DFT results

Calculations on the reaction O-H* + MgCp2 → O-Mg(C5H5)* + CpH (first ligand exchange) on hydroxylated m-HfO2(-111) surface with 2.3 nm⁻² terminal and 2.3 nm⁻² bridging OH (1.31 nm² supercell) with HSE06-D3(BJ)//r2SCAN+rVV10 (remark: r2SCAN+rVV10 missed its lab check on barriers; a higher saddle may lie on the way; a lower path may exist; other bonds change too) yield a saddle-point energy relative to the reactant asymptote of -1.15 eV and a reverse barrier from the adsorbed products of 1.03 eV.

With r2SCAN+rVV10, we obtain for the reaction Si-CH3 + CH3OH → Si-OCH3 + CH4 of one molecule with one Si-CH3 bond in amorphous organosilicate dielectric (SiCOH) containing one -CH3 group per silicon atom (simulated as Si22C22O33H66) (for one representative 1.86 Å Si–C bond, attacked Si coordinated by 2 O and 2 C, leaving C by 3 H and 1 Si, at 110°, 111° and 112° to the breaking bond) (remark: barely checked against measurements; the glass is a bond-switching model; probably about 0.2 eV too low, to judge by coupled cluster on molecules) a ΔE‡ (relative to the separated gas molecule and glass) of 1.92 eV and an activation barrier ΔE‡ referenced to the molecule's most stable precursor state at the bond of 2.22 eV.

Calculations on the reaction Ge-O + HBr → Ge-Br + H-O of one molecule with one Ge-O bond in a-GeO2 (representative scissile bond of 1.75 Å, attacked Ge center 4-fold coordinated by O, departing O 2-fold by Ge with a bond angle of 135°) with r2SCAN+rVV10 (remark: barely checked against measurements; a learned potential made the glass; other bonds change too; probably about 0.2 eV too low, to judge by coupled cluster on molecules; the highest of 2 saddles; the attacked bond doesn't fully break) yield a ΔE‡ (relative to the separated gas molecule and glass) of 0.54 eV and an activation barrier ΔE‡ referenced to the molecule's most stable precursor state at the bond of 1.01 eV.

With r2SCAN+rVV10, we obtain for the reaction Se-Se + H2O → Se-OH + H-Se of one molecule with one Se-Se bond in a-As2Se3 (bond length 2.31 Å at one typical site, Se under attack bonded to 1 Se and 1 As, leaving Se to 1 Se and 1 As, inclined 103° to the bond) (remark: barely checked against measurements; a learned potential made the glass; other bonds change too; probably about 0.2 eV too low, to judge by coupled cluster on molecules) a ΔE‡ (relative to the separated gas molecule and glass) of 1.38 eV and an activation barrier ΔE‡ referenced to the molecule's most stable precursor state at the bond of 1.91 eV.

Calculations on the reaction Ge-Se + HBr → Ge-Br + H-Se of one molecule with one Ge-Se bond in a-GeSe2 (site-averaged over 3 representative bonds) with r2SCAN+rVV10 (remark: barely checked against measurements; a learned potential made the glass; probably about 0.2 eV too low, to judge by coupled cluster on molecules; at some sites the attacked bond doesn't fully break; at some sites a higher saddle may lie on the way) yield a ΔE‡ (relative to the separated gas molecule and glass) of 0.99 eV and an activation barrier ΔE‡ referenced to the molecule's most stable precursor state at the bond of 0.93 eV.

Calculations on the reaction Si-O + H2 → Si-H + H-O of one molecule with one Si-O bond in normal-density amorphous SiO2 generated by bond switching (representative scissile bond of 1.62 Å, attacked Si center 4-fold coordinated by O, departing O 2-fold by Si with a bond angle of 127°) with rev-vdW-DF2 on r2SCAN+rVV10 geometries (remark: barely checked against measurements; the glass is a bond-switching model; probably about 0.2 eV too low, to judge by coupled cluster on molecules) yield a ΔE‡ (relative to the separated gas molecule and glass) of 2.59 eV and an activation barrier ΔE‡ referenced to the molecule's most stable precursor state at the bond of 2.56 eV.

With rev-vdW-DF2 on r2SCAN+rVV10 geometries, we obtain for the reaction Ti-O + CH3OH → Ti-OCH3 + H-O of one molecule with one Ti-O bond in a-TiO2 (scissile bond of 1.93 Å chosen to give a low-energy product, attacked Ti center 5-fold coordinated by O, departing O 2-fold by Ti with a bond angle of 155°) (remark: barely checked against measurements; a learned potential made the glass; other bonds change too; probably about 0.2 eV too low, to judge by coupled cluster on molecules; the search is unsure in glasses with a metal; the attacked bond doesn't fully break; includes a lasting rearrangement of the glass) a ΔE‡ (relative to the separated gas molecule and glass) of 1.22 eV.

With r2SCAN+rVV10, we obtain for the reaction Si-O + NH3 → Si-NH2 + H-O of one molecule with one Si-O bond in amorphous TiSi2O6 (at one 1.66 Å bond picked for a low transition state, with the attacked Si bonded to 4 O, and the leaving O to 1 Si and 1 Ti at an angle of 142° to the bond) (remark: barely checked against measurements; a learned potential made the glass; other bonds change too; probably about 0.2 eV too low, to judge by coupled cluster on molecules; the search is unsure in glasses with a metal; the highest of 2 saddles; counted from a lower form of the glass) a ΔE‡ (relative to the separated gas molecule and glass) of -0.17 eV.

With r2SCAN on r2SCAN+rVV10 geometries, we obtain for the reaction La-O + NH3 → La-NH2 + H-O of one molecule with one La-O bond in a-La2Si2O7 (one typical site with d(La–O) = 2.43 Å, CN(attacked La) = 8 O, CN(leaving O) = 1 Si + 2 La, angles at O = 108° and 157° to this bond) (remark: barely checked against measurements; a learned potential made the glass; other bonds change too; probably about 0.2 eV too low, to judge by coupled cluster on molecules; the search is unsure in glasses with a metal; includes a lasting rearrangement of the glass; a higher saddle may lie on the way) a ΔE‡ (relative to the separated gas molecule and glass) of 1.60 eV.

With PBE0-D3(BJ) on r2SCAN+rVV10 geometries, we obtain for the reaction Si-O + CH3OH → Si-OCH3 + H-O of one molecule with one Si-O bond in hydrogen-free a-SiOC containing 9 at.% carbon (Si42C10O64 cell) (site-averaged over 3 representative bonds) (remark: barely checked against measurements; the glass is a bond-switching model; probably about 0.2 eV too low, to judge by coupled cluster on molecules) a ΔE‡ (relative to the separated gas molecule and glass) of 1.68 eV.

Calculations on the reaction Si-Si + HBr → Si-Br + H-Si of one molecule with one Si-Si bond in hydrogenated amorphous silicon, with 10% H (modelled as H12Si108) (lowest found in a search over such bonds) with r2SCAN+rVV10 (remark: barely checked against measurements; a learned potential made the glass; some cells of the glass have a lower form; probably about 0.2 eV too low, to judge by coupled cluster on molecules; the molecule may have easier ways to react; the attacked bond doesn't fully break) yield a ΔE‡ (relative to the separated gas molecule and glass) of -0.13 eV.

With r2SCAN+rVV10, we obtain for the reaction Si-O + H2 → Si-H + H-O of one molecule with one Si-O bond in a-ZrSiO4 (representative scissile bond of 1.64 Å, attacked Si center 4-fold coordinated by O, departing O 2-fold by Si with a bond angle of 120°) (remark: barely checked against measurements; a learned potential made the glass; other bonds change too; probably about 0.2 eV too low, to judge by coupled cluster on molecules; the search is unsure in glasses with a metal; the highest of 2 saddles) a ΔE‡ (relative to the separated gas molecule and glass) of 2.42 eV and an activation barrier ΔE‡ referenced to the molecule's most stable precursor state at the bond of 2.35 eV.

With RPBE//r2SCAN+rVV10, we obtain for the ligand transfer F* + ZrCl4 → Cl* + ZrFCl3, which hands Cl to a top Zn atom (originally bonded to 4 F and 1 O) on fluorinated wz-ZnO(10-10), 11.9 F nm⁻² (1.34 nm² surface cell) (remark: r2SCAN+rVV10 missed its lab check on barriers; a higher saddle may lie on the way; the surface is metastable, as it has a lower form) a saddle-point energy relative to the separated reactants of 0.25 eV and a reverse barrier from the adsorbed products of 0.19 eV.

With r2SCAN+rVV10, we obtain for the reaction Zn-O + H2O → Zn-OH + H-O of one molecule with one Zn-O bond in a-ZnSnO3 (site-averaged over 3 representative bonds) (remark: barely checked against measurements; a learned potential made the glass; probably about 0.2 eV too low, to judge by coupled cluster on molecules; the search is unsure in glasses with a metal; a higher saddle may lie on the way; at some sites the energy may include a settling of the glass; at some sites the H passes by way of another atom) a ΔE‡ (relative to the separated gas molecule and glass) of 1.26 eV.

With rev-vdW-DF2 on r2SCAN+rVV10 geometries, we obtain for the reaction Ca-O + NH3 → Ca-NH2 + H-O of one molecule with one Ca-O bond in a-CaMgSi2O6 (one 2.31 Å Ca–O bond picked for a low transition state and a low product, attacked Ca bonded to 6 O, leaving O bonded to 1 Si and 2 Ca at 108° and 132° to the bond) (remark: barely checked against measurements; a learned potential made the glass; other bonds change too; probably about 0.2 eV too low, to judge by coupled cluster on molecules; the search is unsure in glasses with a metal; the attacked bond doesn't fully break) a ΔE‡ (relative to the separated gas molecule and glass) of 0.83 eV.

Calculations on the reaction S-S + H2 → S-H + H-S of one molecule with one S-S bond in a-GeS2 (site-averaged over 2 representative bonds) with PBE0-D3(BJ) on r2SCAN+rVV10 geometries (remark: barely checked against measurements; a learned potential made the glass; probably about 0.2 eV too low, to judge by coupled cluster on molecules; many such bonds gave no path; at some sites it includes a lasting rearrangement of the glass) yield a ΔE‡ (relative to the separated gas molecule and glass) of 2.16 eV.

With HSE06-D3(BJ)//r2SCAN+rVV10, we obtain for the ligand transfer F* + HBr → Br* + HF, which hands Br to a top In atom (originally bonded to 3 O and 3 F) on surface-fluorinated bixbyite In2O3(111) (F coverage: 3.4 atoms/nm²) (1.78 nm² surface cell) (remark: r2SCAN+rVV10 missed its lab check on barriers; a barrierless path may exist) a saddle-point energy relative to the separated reactants of 0.12 eV and a reverse barrier from the adsorbed products of 1.47 eV.

With r2SCAN on r2SCAN+rVV10 geometries, we obtain for the reaction Ge-Se + CH3OH → Ge-OCH3 + H-Se of one molecule with one Ge-Se bond in a-GeSe (lowest-lying among such bonds considered) (remark: barely checked against measurements; a learned potential made the glass; probably about 0.2 eV too low, to judge by coupled cluster on molecules; a higher saddle may lie on the way) a ΔE‡ (relative to the separated gas molecule and glass) of 0.90 eV.

With r2SCAN+rVV10, we obtain for the reaction Al-O + HF → Al-F + H-O of one molecule with one Al-O bond in a-MgAl2O4 (attack on Al with 5 O ligands, at one bond of length 1.84 Å selected for a low TS, leaving O attached to 2 Al and 1 Mg at 94° and 141° relative to the bond) (remark: barely checked against measurements; a learned potential made the glass; probably about 0.2 eV too low, to judge by coupled cluster on molecules; the search is unsure in glasses with a metal; the attacked bond doesn't fully break) a ΔE‡ (relative to the separated gas molecule and glass) of -0.31 eV and an activation barrier ΔE‡ referenced to the molecule's most stable precursor state at the bond of 0.26 eV.

Calculations on the reaction Si-O + H2S → Si-SH + H-O of one molecule with one Si-O bond in phosphosilicate glass with one P to eight Si (modelled as Si32P4O74) (at one 1.61 Å bond picked as typical, with the attacked Si bonded to 4 O, and the leaving O to 2 Si at an angle of 158° to the bond) with PBE0-D3(BJ) on r2SCAN+rVV10 geometries (remark: barely checked against measurements; the glass is a bond-switching model; probably about 0.2 eV too low, to judge by coupled cluster on molecules) yield a ΔE‡ (relative to the separated gas molecule and glass) of 2.33 eV and an activation barrier ΔE‡ referenced to the molecule's most stable precursor state at the bond of 2.57 eV.